Computed values

a single C adatom on bare InAs(110) | HSE06//r2SCAN+rVV10 (remark: the same calculation in r2SCAN+rVV10 missed its lab check on barriers; the adatom is metastable, as it's lower once it enters or rearranges the surface; it may sink or react before it hops; assumes that the spin changes freely along the path) | ΔE_hop, easy direction: 1.037 eV | adatom migration barrier for hopping in the second most favorable direction: 1.652 eV
amorphous gallium-zinc oxide (5:1 Ga:Zn), 11 non-hydroxyl O atoms (those within 4 Å of the defect) at interstitial H (charge -1; as a hydroxyl; nearest metals Ga at 2.5 Å, Zn at 2.5 Å, Ga at 2.6 Å, Ga at 2.7 Å and Ga at 2.9 Å) | DFT-r2SCAN (remark: not checked against measurements; a learned potential made the glass; metals trap two of the electrons; without the cell's charged background, about 0.2 eV higher per unit of positive charge) | initial-state contribution to the mean oxygen 1s binding-energy shift from the same atoms in the absence of the defect: -0.11 eV
zinc-blende Si₀.₅Ge₀.₅, (Sb_{Si}–B_{Si}) defect complex, ordered alloy host, Cs-symmetric defect with charge 0 | RPBE at r2SCAN's lattice | average B–Ge bond length (4 bonds of the defect B, 64-site supercell, single k-point): 2.135 Å
P42/nmc tetragonal ZrO₂, Nd on 6.25% of cation sites, compensating O vacancies on 1.56% of O sites, on a (001) polar-phase template at -2% epitaxial strain, in its own energetically favored orientation, one Zr₃₀Nd₂O₆₃ quasirandom configuration | DFT-PBEsol (remark: not checked against measurements; 4f levels left out) | calculated bandgap energy (counting any defect levels): 3.91 eV
glassy As₂Se₃, reaction As-As + HF → As-F + H-As of one molecule with one As-As bond, at one 2.57 Å bond picked for a low product, with the attacked As bonded to 2 Se and 1 As, and the leaving As to 2 Se and 1 As at angles of 97° and 98° to the bond | r2SCAN on r2SCAN+rVV10 geometries (remark: not checked against measurements; a learned potential made the glass) | pre-reactive complex energy relative to the separated reactants (free molecule and empty glass): -0.19 eV
TaN (P-6m2), dissolved Fe, rich limits set by the pure elements or spontaneous vacancies, ignoring other compounds | optB86b-vdW on r2SCAN geometries (remark: the same calculation in r2SCAN missed its lab check; may not be converged with the cell's size; this route is in doubt) | activation energy for N-vacancy-mediated diffusion at equilibrium under Ta-rich conditions, referenced to the most stable site: 7.40 eV | Q (V_N mechanism, equilibrium, N-rich, from the most stable site): 15.41 eV
bulk AlAs (F-43m) in which 1.56% of the arsenic sites are occupied by tellurium (impurity density 3.4×10²⁰ cm⁻³), neutral dopants in a periodic supercell, undoped r2SCAN lattice parameters, without SOC | LAK on r2SCAN geometries (remark: not checked against measurements) | ratio of free-electron concentration to dopant concentration: 1
h-BN (P63/mmc), Al on B's site, net spin 0 μB at charge 0 and 1 μB at charge -1 | DFT-r2SCAN (remark: one charge is never the lowest (negative U); from an extrapolated curve; such values missed their lab check) | lattice relaxation energy in charge state -1, starting from the relaxed structure of charge state 0: 1.45 eV
am-Ta₂O₅ with a surface OH concentration of 4.7 per nm², C atom (in C6H18N3Ti; bonded to 3 H and N; one of 6 alike) of the adsorbed product of the step O-H* + Ti(NMe2)4 → O-Ti(NMe2)3* + HNMe2, 0.79 nm⁻² coverage | HSE06 ΔSCF on r2SCAN+rVV10 geometries (remark: not checked against measurements; one small patch, and a learned potential made the glass; the surface is metastable, as it has a lower form; the product may have lower forms) | core-level C 1s binding-energy shift relative to C bonded to 3 H and N in gaseous Ti(NMe2)4, a mean over 8 such atoms: -0.80 eV
reaction Si₂Cl₆* → SiCl₂SiCl₃* + Cl* on Si-terminated PtSi(011) (axes b < a < c) precovered with 17.7 Pt per nm², cell cross-section 1.58 nm^2 | harmonic transition-state theory on optB88-vdW//rev-vdW-DF2 (remark: the same calculation in rev-vdW-DF2 missed its lab check on clean surfaces' barriers; may be too fast, as any rise to the separated fragments isn't counted) | log10(kf/s⁻¹) at 200 °C: 10.4 | log10(kf/s⁻¹) at 300 °C: 10.7 | log10(kf/s⁻¹) at 400 °C: 10.9 | log10 of the fraction of gas-phase collisions with the surface that lead to reaction at 300 °C: 0.0
wurtzite AlN (P6₃mc), W_{Al}, charge -1, spin 2, about Cs symmetry, nucleus: N with 3 Al at 1.85 to 1.87 Å and 1 W at 2.09 Å, 2.09 Å from the atom with the most spin | DFT-HSE06 (remark: sensitive to the k-mesh) | ¹⁴N A-tensor eigenvalue of smallest magnitude: 0.30 MHz | principal component of A(¹⁴N) with the second-largest magnitude: 0.37 MHz | principal ¹⁴N hyperfine coupling constant of largest magnitude: -2.22 MHz | part of the ¹⁴N hyperfine constant a_iso due to core-electron spin polarization: -0.72 MHz
the reaction MoO2Br2* → MoOBr2* + O* on Mo(321) precovered with 10.8 O per nm², 1.11 nm² cell | RPBE//rev-vdW-DF2 (remark: the layer rearranges into a higher form than its reference, and a lower one may exist; the barrier may be too high, as the path starts above the reactants' lowest state; the saddle has no imaginary mode on a rigid slab; the surface itself rearranges) | Ea from the adsorbed reactant: 0.88 eV
surface reaction CoCl₂(ads) → CoCl(ads) + Cl(ads) on Co/Si-terminated CoSi(100) with 13.7 Si adatoms per nm², cell cross-section 1.17 nm^2 | rev-vdW-DF2 (remark: this method missed its lab check on clean surfaces' barriers; the surface itself rearranges; the layer rearranges into a higher form than its reference, and a lower one may exist; the saddle has no imaginary mode on a rigid slab) | reverse reaction barrier with respect to separately adsorbed products: 0.91 eV
initially bare TiN(100), with N replaced by 2 O at 5.6 per nm², recoil ejection of Ti from the surface, kick along the outward normal to the Ti atom, which has 1 Ti-N and 4 Ti-O bonds to the surface and is outermost, 0.71 nm² cell at 0 K, one trajectory after a recoil of 14.67 eV | r2SCAN molecular dynamics | potential energy change ΔV at 79.63 fs along the trajectory: 10.65 eV | potential energy change ΔV at 99.28 fs along the trajectory: 11.63 eV | potential energy change ΔV at 121.73 fs along the trajectory: 12.46 eV
NbC (Fm-3m), F interstitial migration, resting state: F_C + kicked-out C | RPBE + harmonic transition-state theory on rescaled r2SCAN geometries and vibrations (remark: not checked against measurements; one saddle of the network is mostly a move of host atoms, with an assumed prefactor; most of the impurity would be trapped at vacancies, so a measured diffusivity would be lower) | log10 of the diffusion coefficient in m²/s at 100 °C: -37.3 | log10 of the diffusion coefficient in m²/s at 400 °C: -24.4 | log10 of the diffusion coefficient in m²/s at 800 °C: -18.4 | diffusion activation energy Q (from the slope of the Arrhenius plot at 400 °C): 2.13 eV | log10 of the diffusion pre-exponential factor D0 (m²/s) at 400 °C: -8.4
(10-10) face of GaN with all outermost Ga singly NH₂-terminated and all outermost N singly H-terminated, reaction N-GaMe2* + NH3 + NH3 → N-GaMe(NH2)* + CH4 + NH3 (co-reactant's ligand exchange; following N-H* + GaMe3 → N-GaMe2* + CH4; the grafted Ga is bonded to one N and one NH2 of the surface), slab area 0.99 nm² per cell | HSE06-D3(BJ)//r2SCAN+rVV10 (remark: r2SCAN+rVV10 missed its lab check on barriers; a higher saddle may lie on the way; a lower path may exist) | transition-state energy above the adsorbed reactants: 2.52 eV | TS energy relative to isolated reactants: 1.57 eV | back-reaction barrier from the surface-bound products: 2.29 eV